Hg3 Se2 Te1 (Cc) by r²SCAN+rVV10 -> average volume per atom 30.8 Å3/atom
P4 S1 Se1 Si4 (Cm) by DFT-r2SCAN -> mass density 2.77 g cm⁻³, decomposition energy ΔE_d (compound minus competing phases) 23 meV atom⁻¹, cohesive energy 4.06 eV/atom
ordered In2.5Al0.5I4 (F-43m) by r²SCAN+rVV10 -> formation energy from the elements -0.51 eV/atom
BiSc4Si2O4 (I4/mmm), (001) surface by DFT-r2SCAN -> γ_surf 0.87 J/m^2
Cd2 Ni3 O8 (C2/m), temperature: 600, bands: hse06, carriers: holes, doping: 19 by strained cells' stresses (r²SCAN+U+rVV10) -> longitudinal modulus used as AMSET input 249 GPa
Al2 Li1 Nb1 O10 Ti2 (Amm2) by DFT-r2SCAN -> average volume per atom 11.0 Å3/atom
K1 Li1 Na1 P7 (P212121) by DFT-r2SCAN -> formation energy from the elements -0.42 eV/atom
O7 Ti1 V2 (P1) by r²SCAN+U -> electronic part of the relative permittivity (ε_el) 5.92, minimum optical vibrational frequency 79 cm⁻¹, highest zone-centre vibrational frequency including the LO shift 1073 cm⁻¹, highest principal index of refraction 2.52, maximum principal value of the titanium Born effective charge tensor 9.37 e
Cd1 O5 Sn2 (Cmcm) by r²SCAN+rVV10 -> formation energy from the elements -1.70 eV/atom
full-Heusler YPd2Sn by DFT-PBEsol -> elastic shear modulus 23 GPa, modulus of elasticity in tension 66 GPa
Bi2O2(TeO3) (C2) by r²SCAN+rVV10 -> mass density 8.06 g cm⁻³, decomposition energy ΔE_d (compound minus competing phases) 11 meV atom⁻¹, cohesive energy 4.05 eV/atom [expt.: Bi2O2(TeO3) (smirnite, Aem2): density 7.78 g/cm³ (specific gravity)]
beryllium silicon nitride (BeSiN2) (P-4m2), (100) surface by r²SCAN+rVV10 -> γ_surf 3.29 J/m^2
Ca1 K4 Na1 Ni6 O12 (P1) by r²SCAN+U (remark: the magnetic order is undecided) -> magnetic moment per atom 0.04 μ_B/atom
Cu2 Li4 Nb1 S8 V1 (P-4m2), temperature: 300 by DFT-HSE06 -> BTE-calculated κ_latt in the direction of easiest heat flow at room temperature (DFT-HSE06) 7.08 W/m·K, isotropic average of κ_l at room temperature in the absence of isotopic disorder (HSE06 Boltzmann transport calculation) 3.98 W/m·K, four-phonon scattering fraction for heat-carrying phonons at room temperature (BTE, HSE06) 17.7 %, phonon mean free path at 50% cumulative lattice thermal conductivity at room temperature (BTE, HSE06) 39.1 nm, aa component of the lattice thermal conductivity tensor at room temperature (phonon Boltzmann equation, DFT-HSE06) 2.37 W/m·K, HSE06 phonon thermal conductivity in the b direction at room temperature from Boltzmann transport theory 2.37 W/m·K
Ag1 Ca2 N1 (Cmcm) by DFT-PBEsol -> bulk modulus B_0 56 GPa
Dy2IrAg (Fm-3m) by DFT-PBEsol -> electron-phonon resistivity at 300 K 15.3 uOhm cm
YMoO3 (Pnma), temperature: 300 by Boltzmann equation in r²SCAN+U (remark: without scattering by spins) -> κ_l,avg at room temperature from r²SCAN+U 2.07 W/m·K, lowest directional κ_L at room temperature (r2SCAN+U, phonon BTE) 1.73 W/m·K, ratio of maximum to minimum directional lattice thermal conductivity at room temperature from the Boltzmann transport equation with r2SCAN+U 1.35
bismuth monotelluride (BiTe) (Fm-3m), (210) surface by r²SCAN+rVV10 -> electron work function 4.04 eV
Ca1 Co6 Na1 Nb1 Sb8 Ti3 V2 (Pm) by DFT-r2SCAN -> elastic shear modulus 53 GPa, modulus of elasticity in tension 132 GPa
Ge1 Hf1 Pd1 (331) surface (F-43m) by DFT-r2SCAN (remark: may be polar) -> γ_surf 2.11 J/m^2
Ba2CeCd2As4 (R-3m), temperature: 600, bands: hse06, carriers: holes, doping: 19 by perturbation theory (r²SCAN) -> clamped-ion permittivity ε_∞ used for AMSET transport calculations 12.7
As4 Ni2 Sr1 (I4/mmm) by DFT-r2SCAN -> formation energy from the elements -0.47 eV/atom
Al2 C1 S1 (I-42d), wavelength: 405, thickness: 400, diameter: 20, bias: 0.8, gap: HSE06, bands: semilocal by a photodiode's simulation (drift-diffusion, with HSE06's gap and AMSET on r²SCAN's bands) -> photodiode 3 dB bandwidth 33.54 GHz, quantum efficiency at a wavelength of 405 nm 0.00 %, bandwidth-efficiency product (BEP) 0.05 GHz, saturation current density J_sat 7434.3 A/cm²
Bi1 Rh1 Sm1 (Pnma) by DFT-r2SCAN -> phonon-limited resistivity at room temperature along the most conductive direction (r2SCAN) 47.63 uOhm cm